[PBEsol] HfTi₃C₂N₂(112̄0) surface (R3m, #160), 7.7 Å thin film: density of states N(E) averaged over approximately EF ± 0.2 eV = 0.349 states/eV per atom